r2SCAN+rVV10 run on KBiSSe (space group R3m), (11-20) slab, 10.4 Å film finished: IP = 4.7 eV
r²SCAN run on Ga3Al2P4Sb (space group Imm2), (010) slab, 7.9 Å film finished: IP = 4.9 eV
r²SCAN run on MgCd4SeTe4 (space group Cm), (010) slab, 6.8 Å film finished: IP = 5.7 eV
GGA-PBEsol run on InGaPAs (space group Pmm2), (010) surface, 10.2 Å film finished: IP = 4.8 eV
PBEsol+D3(BJ) run on InSe3 (space group P1), 2D sheet, 1 layer (remark: doubtful) finished: IP = 5.1 eV
HISS run on MgGaNO (space group Pca2_1), (100) slab, 5.6 Å film finished: IP = 6.1 eV
MVS run on In2HfO5 (space group Cmcm), (001) slab, 16.1 Å film finished: IP = 6.0 eV
HSE run on CsSnS3, (110)-cut slab, about 7 Å thick, with O for the outermost S finished: IP = 5.4 eV
r2SCAN+D3(BJ)-ATM run on KPtO6I (space group P312), (11-20) slab, 7.8 Å film finished: IP = 6.5 eV
GGA-PBEsol run on CaZrP2 (space group R3m), (11-20) surface, 7.6 Å film finished: IP = 3.8 eV
GGA-PBEsol run on beta-TaNO (space group P21/c), (110) surface, 7.0 Å film finished: IP = 5.4 eV
r²SCAN run on Ca3InN3 (space group Cmcm), (001) slab, 7.5 Å film finished: IP = 3.6 eV
HSE run on In4SnTe5 (space group I4/mmm), (100) slab, 4.4 Å film finished: IP = 5.3 eV
r2SCAN+D3(BJ)-ATM run on LiInI4O12, Ge substituting for I (site 2 of 2) in a sheet, 1 in 8 (remark: doubtful) finished: IP = 7.3 eV
GAM run on RbCl2F (space group Cm), (010) slab, 6.9 Å film finished: IP = 6.1 eV
r²SCAN run on LiCaBi (space group Pnma), (100) slab, 15.4 Å film finished: IP = 3.5 eV
r²SCAN run on SrSeO4 (space group Cmcm), (001) surface, 11.3 Å film finished: IP = 7.6 eV
r²SCAN run on RbSb2Se4 (space group P-1), (110) surface, 10.6 Å film finished: IP = 4.8 eV
WC run on K4HgP2 (space group R-3m), (11-20) slab, 11.2 Å film finished: IP = 2.0 eV
PBEsol+D3(BJ) run on AgInS2 (space group Pmn2_1), (100) slab, 4.1 Å film finished: IP = 5.5 eV
LDA run on In2SSe2 (space group C2/m), sheet, 1 layer finished: IP = 6.3 eV
PBEsol+D3(BJ) run on AgGeSiP3 (space group Cm), (010) surface, 7.5 Å film finished: IP = 5.3 eV
rVV10 run on In2TeS (space group R3m), 2D sheet, 2 layers (remark: doubtful) finished: IP = 5.9 eV
HSE run on Al2SiS (space group I-42d), (110) slab, 3.9 Å film finished: IP = 5.6 eV
r2SCAN+D3(BJ) run on In2GaAs3 (space group Cmc21), (100) surface, 4.1 Å film finished: IP = 5.6 eV
r2SCAN+rVV10 run on RhSbO4 (space group P2_1/c), (010) slab, 9.2 Å film finished: IP = 6.3 eV
r2SCAN+D3(BJ)-ATM run on Rb2Cd2SSe2 (space group C2/m), (110) slab, 12.2 Å film finished: IP = 4.2 eV
LDA run on GeTe, (100) film, about 12 Å thick finished: IP = 4.5 eV
HSE run on Mn2TiS4 (space group Cm), (010) slab, 6.4 Å film (remark: doubtful) finished: IP = 5.4 eV
rVV10 run on In5Ga3Te4Se4 (space group Cm), sheet, 1 layer (remark: doubtful) finished: IP = 5.4 eV
HISS run on AsS2 (space group C2), sheet, 1 layer finished: IP = 6.7 eV
r2SCAN+D3(BJ)-ATM run on Sc2MoO6 (space group P4_2/mnm), (001) slab, 9.3 Å film finished: IP = 4.8 eV